{"formula": "Hg7Se2Te5", "sg": "Cm", "case": "bismuth-for-tellurium substitution (site 2 of 5), x_Bi = 10%", "xc": "DFT-HSE06", "calculated E_LUMO − E_HOMO [eV]": 0.000}
{"formula": "Cu2GeSeTe2", "sg": "Cmc21", "case": "neutral selenium-site vacancy, calculated in a cell of 36 atoms", "xc": "DFT-HSE06", "calculated E_LUMO − E_HOMO [eV]": 0.000}
{"formula": "Sr2ZnTeO6", "sg": "C2/m", "case": "silver-for-zinc substitution, substitution level 1/4", "xc": "DFT-HSE06", "calculated E_LUMO − E_HOMO [eV]": 1.789, "M_tot per cell [μB]": 1, "highest spin magnetic moment among all atomic sites [μB]": 0.551}
{"formula": "MgLaNO", "sg": "Pmc21", "case": "neutral nitrogen-site vacancy, calculated in a cell of 32 atoms", "xc": "DFT-PBEsol", "calculated E_LUMO − E_HOMO [eV]": 0.214}